compound  symmetry  functional  result
ZnHgS₂  Pmc2₁  r2SCAN shifted to the HSE06 gap  RI (long-wavelength limit) 2.52; electronic contribution to the dielectric constant 6.37; refractive index at 589 nm 2.76; birefringence Δn at long wavelengths 0.059; birefringence at 589 nm 0.154; optical absorption edge at 1 μm⁻¹ (direct transitions only) 1.71 eV
Ni3GaAl2  P4/mmm  r²SCAN  wavelength of the reflectance dip 610 nm; reflectivity at the dip 32 %
pyrite-type ZnSe2  Pa-3  GW (G₀W₀@r2SCAN)  calculated minimum direct band gap 2.04 eV; renormalisation factor Z at the valence-band maximum 0.77; quasiparticle weight at the conduction band minimum 0.78; bandgap calculated with spin–orbit coupling (SOC) 1.72 eV; calculated direct band gap with SOC 2.03 eV
ScHf5N6  C2/m  r²SCAN  atomic volume 11.5 A^3/atom
Pd₃BaP₂  C2/m  r²SCAN  Vzz at the Ba nucleus -7.84 ×10²¹ V/m²; EFG asymmetry (Ba) 0.23; Ba quadrupolar coupling constant CQ (absolute value) 44.7 MHz; highest Ba NQR frequency 22.5 MHz
IrCaBr₆  C2/m  r2SCAN+rVV10  electron effective mass 4.50 m_e
PtRb₂Po₂  Immm  r2SCAN+rVV10 shifted to the HSE06 gap  RI (long-wavelength limit) 2.74; electronic contribution to the dielectric constant 7.51; refractive index at 589 nm 3.68; birefringence Δn at long wavelengths 0.962; birefringence at 589 nm 1.982; optical absorption edge at 1 μm⁻¹ (direct transitions only) 1.96 eV
Zn₆Ti₅Mg  Immm  r²SCAN  orbital-resolved DOS at EF for Ti 3d (eV⁻¹ per Ti atom) 0.74; orbital-resolved DOS at EF for Zn 3d (eV⁻¹ per Zn atom) 0.011